According to DFT-HSE06, a Cl substitutional on C in 4H-CSi (4H polytype, charge +2, spin 1/2, on the hexagonal site of C, about Cs symmetry, nucleus: C with 4 Si at 1.83 to 1.90 Å, 1.83 Å from the atom with the most spin, mean of 2 alike) has an isotropic ¹³C hyperfine coupling a of 15.1 MHz, an axial ¹³C hyperfine coupling b (A∥ = a + 2b) of 2.32 MHz, a net spin on the atom (in its Voronoi cell) of 0.027 electrons, a net s spin on the atom (in its PAW sphere) of 0.002 electrons and a net p spin on the atom (in its PAW sphere) of 0.005 electrons.